DFT results

We ran r2SCAN on B<sub>3</sub>AsP<sub>2</sub> (No. 160) and found that its cell volume per atom is 12.3 A^3/atom.
We ran PBE on NaMgPt<sub>2</sub> (No. 123) and found that its net magnetization is 0.00 μB per atom.